- cubic ZnS, As_{i}: r²SCAN arsenic Bader net charge at a total defect charge of +2 0.54 e, arsenic Bader net charge at a total defect charge of +1 0.28 e, arsenic Bader net charge at a total defect charge of -1 -0.36 e